First-principles data

[EAM (force field)] Fe₂CoAu in P4/mmm, -4.5% biaxial strain in the (110) plane: energy relative to the unstrained cell = 61.94 meV/atom, mean in-plane stress, positive in tension = -19.93 GPa
[optB88-vdW] Pb₃SnS₄ in P4/mmm, +0.8% biaxial strain in the (110) plane: energy relative to the unstrained cell = 1.331 meV/atom, mean in-plane stress, positive in tension = 1.115 GPa